First-principles data

Within HISS+SOC, orthorhombic Hg2ZnSSe2 [Imm2, no. 44] (on the lattice of Cd2ZnSSe2) is found to have a calculated band gap of 0.9 eV.